When the reaction AsH3(g) + CH3* → AsH2* + CH4(g) (exchange with a surface group; the molecule's H atom bonds to the surface group's C atom, and the rest of the molecule stays on the surface) at a surface Ga atom on otherwise clean GaP(110) (one P neighbour carrying H, 1.25 nm² slab cell) is calculated with transition-state theory on rev-vdW-DF2//r²SCAN+rVV10 (remark: not checked against measurements), the decadic logarithm of the rate of passage over the barrier (s⁻¹ per empty site) starting from gas at 1 Torr and 400 °C is -1.4, the decadic logarithm of the rate of passage over the barrier (s⁻¹ per empty site) starting from gas at 1 Torr and 550 °C is -0.8, the decadic logarithm of the rate of passage over the barrier (s⁻¹ per empty site) starting from gas at 1 Torr and 700 °C is -0.4, the log10 k for the surface reaction of the adsorbed reactant (k in s⁻¹, 400 °C) is 4.6, the log10 k for the surface reaction of the adsorbed reactant (k in s⁻¹, 550 °C) is 5.9 and the log10 k for the surface reaction of the adsorbed reactant (k in s⁻¹, 700 °C) is 6.8.
We ran PBEsol + Kubo-Greenwood on Cu randomly substituted for Mo in cubic molybdenum (Im-3m) (N_defects/N_sites = 12.0/100, static ions, directional average) and found that its ρ_0 is 56.1 micro-ohm cm and its ρ_res/c (c = defect concentration) is 4.7 μΩ cm per % of sites.
When migration of the Ta interstitial in rutile germania (P42/mnm) (path: the lowest for long-range travel along one line, charge +3) is calculated with HSE (remark: a rival form or path lies close; not checked against measurements), the migration volume ΔV_m = ∂E_m/∂P is -3.2 Å3, the rate of change of the diffusion barrier with equibiaxial tensile strain in the (001) plane is 38 meV/%, the lowest (signed) strain coefficient of the migration energy among orientations, under uniaxial tension along [100] is -51 meV/% and the maximum strain derivative of the migration barrier over orientations, uniaxial stress along [100] (tensile strain positive) is 72 meV/%.
We ran r²SCAN+rVV10 on the band of the symmetric C-H stretch of CH3 bonded to C (mixed with the antisymmetric C-H stretch of CH2 bonded to C and N; the higher in wavenumber of 2 such; one mode per cell) at the reacting site before the step (O)2Hf(NEtMe)2* + H2O → (O)2Hf(NEtMe)(OH)* + HNEtMe (earlier: Hf(NEtMe)4 binds at O-H and loses NEtMe as HNEtMe, then the grafted group loses NEtMe as HNEtMe to another O-H) on amorphous SiO2 with 4.1 OH/nm² (1.5 nm² per periodic cell) (remark: such values missed their lab check in r2SCAN+rVV10; one small patch, and a learned potential made the glass) and found that its ν̃_harm is 3023 1/cm, its Morse-estimated fundamental ν_01 is 2893 1/cm and its vibrational wavenumber in the harmonic approximation with hydrogen exchanged for deuterium is 2171 1/cm.
We ran ωB97M-V//r²SCAN+rVV10 on the reaction Mg* + 2 Cl* + PF3(g) → Mg vacancy + MgCl2(PF3)(g) at a top Mg atom (originally bonded to 5 Cl) on MgCl2(10-14) surface (1.56 nm² slab cell) (remark: not checked against measurements) and found that its net reaction energy per atom removed is 3.15 eV.
When the reaction Ni(iPr-amd)2* + H* → Ni(iPr-amd)* + HiPr-amd* on Ni/Si-terminated NiSi(111) (HiPr-amd: N,N'-diisopropylacetamidine, iPr-amd: N,N'-diisopropylacetamidinate) is calculated with rev-vdW-DF2 (remark: this method missed its lab check; the surface itself rearranges), the barrier height from the separately adsorbed reactants is 1.08 eV.
We ran HSE on F on O's site next to P on Si's site in ZrSiO4 (I41/amd) (charge +1, spin 1/2, about Cs symmetry, nucleus: O with 1 P at 1.54 Å and 2 Zr at 2.22 to 2.41 Å, 1.54 Å from the atom with the most spin, mean of 2 alike) (remark: this charge is never the stable one) and found that its oxygen-17 hyperfine interaction tensor eigenvalue closest to zero is -20.0 MHz, its oxygen-17 hyperfine interaction tensor eigenvalue with the middle absolute value is -20.6 MHz, its ¹⁷O principal hyperfine coupling constant (largest in magnitude) is -68.1 MHz and its core contribution to the ¹⁷O Fermi contact term is 12.5 MHz.
We ran DD-PBE0 on HSE06 geometries on F at the O position complexed with the F interstitial (F_{O}–F_{i}) in m-zirconium dioxide (charge -1, spin 1/2, on the O site with 3 Zr at a mean 2.09 Å, about C1 symmetry, nucleus: Zr with 7 O at 2.07 to 2.32 Å, 3.37 Å from the atom with the most spin) and found that its spin density integrated over the atom's Voronoi cell is 0.079 electrons.
We ran HISS on an O vacancy with added S near the interface of amorphous Al2O3 on amorphous InGaZnO4 (2.4 Å into the amorphous InGaZnO4 from interface 1) (remark: one site in one model; a nearby site is lower; a lower state of another sort isn't counted; a lower structure may be missing; the passivant doesn't stay bonded at the defect; includes a wider rearrangement of the stack; an unsure charge correction; not checked against measurements) and found that its energy required to remove the S atom to a free atom, with the Fermi level at the VBM of amorphous InGaZnO4 is 13.23 eV and its energy gain on capture of a free S atom (positive if bound), Fermi level at the centre of the a-InGaZnO4 gap is 6.13 eV.
We ran rev-vdW-DF2 on SiH3SiHSiH3 on Ni-terminated δ-Ni2Si(100) (b < a < c setting) with 13.4 Si nm⁻² preadsorbed (slab cell with a surface area of 1.05 nm²) (remark: this method missed its lab check on clean surfaces; the surface itself rearranges) and found that its E_f (vs. SiH4(g), H2(g)) is -1.21 eV.
When a surface Hf atom (bonded to 6 O, and to N of the adsorbate; 3.2 Å below the adsorbate-free surface's top heavy atom) beside intact adsorbed SiH2(NMe2)2 on amorphous HfO2 with 6.7 OH per nm² (coverage 0.84 per nm²) is calculated with r²SCAN+rVV10 (remark: one small patch, and a learned potential made the glass), the min. Hf-O bond distance is 2.02 Å, the maximum Hf–O bond length is 2.29 Å and the Hf–N bond length to the adsorbate is 2.64 Å.
When an O atom (bonded to 3 Ga; 2.96 Å from the defect) at interstitial H (charge +1; as a hydroxyl; nearest metals Zn at 2.4 Å, Ga at 2.4 Å, Ga at 2.6 Å, Zn at 2.6 Å and Ga at 2.8 Å) in amorphous Ga-Zn-O with Ga:Zn = 2:1 is calculated with r²SCAN (remark: not checked against measurements; a learned potential made the glass; includes a lasting rearrangement of the glass; without the cell's charged background, about 0.2 eV higher per unit of positive charge; with the core hole its sign may differ), the initial-state O 1s core-level binding energy shift relative to the O average in the defect-free film is -0.10 eV and the ΔE_B(O 1s, initial state) with respect to the same site in the defect-free cell is 0.03 eV.
When the Fe interstitial (Fe_{i}) in cubic boron arsenide (F-43m) (defect conc. 1E20/cm3, q = +1, 3 unpaired e⁻, excl. free-carrier scattering) is calculated with PBEsol (partly with r²SCAN force constants) + T-matrix and Boltzmann transport (remark: the same calculation in r2SCAN missed its lab check on dopants that give free carriers; leaves out scattering by the defect's spin or reorientation; rough, as its electronic state depends on the k-points; sensitive to a small gap between the defect's levels), the 300 K lattice thermal conductivity with phonon MFPs boundary-limited to 20 nm is 16.6 W m-1 K-1, the 300 K lattice thermal conductivity with phonon MFPs boundary-limited to 100 nm is 38.4 W m-1 K-1 and the 300 K lattice thermal conductivity with phonon MFPs boundary-limited to 1000 nm is 69.8 W m-1 K-1.
We ran one-shot HSE06 on r²SCAN+rVV10 orbitals and geometries on a substrate-free Hf0.5Zr0.5O2 film with a thickness of 4 cation layers, cut parallel to the (101) plane of the polar Pca21 crystal (polarized along c, alternating planes of hafnium and zirconium, F⁻ attached to the positive face and fluorine substituted for oxygen on the negative face, 1 of each per 37 Å²) (remark: not checked against measurements; the bare film is only metastable) and found that its ΔE per added surface charge pair vs. the bare slab (HF consumed, H2O released, ΔE < 0 is favorable) is -3.557 eV and its ionisation potential shift relative to the clean slab (measured from the bulk valence band maximum, averaged over the two faces) is 1.29 eV.
We ran ωB97M-V/SMD//B3LYP-D4 on the aqueous cleavage of the Ge-Si bond of Ge(SiH3)(OH)2-SiH3 (a cluster model of SiGe) by HF (4 further explicit waters, etchant at 1 mol/L, direct path with no adduct) (remark: this method missed its lab check; ωB97M-V's barriers for Ge and SiGe are far above those from measured etch rates) and found that its activation free energy at 25 °C (largest rise from the reactants or any earlier minimum) is 147.1 kJ mol⁻¹, its decadic logarithm of the Eyring–Polanyi rate per bond in s⁻¹ at 25 °C with etchant at 1 mol dm⁻³ is -13.0 and its Eyring log(k_2/M⁻¹ s⁻¹) per bond at 25 °C and infinite dilution is -13.0.
When a Ga atom (bonded to 4 O at 1.82 to 1.90 Å) (the 3rd highest in coupling of 3 such) in amorphous In-Ga-O with In:Ga = 1:5 (melt-quench model no. 8, without defects) is calculated with HSE06 on r²SCAN geometries (remark: such values missed their lab check; a learned potential made the glass), the ⁷¹Ga C_Q is 13.0 MHz.